compound  symmetry  method  maximum first-shell O–neighbour separation r_max [Å]
WMoO6  Pmm2  DFT (PBEsol)  1.900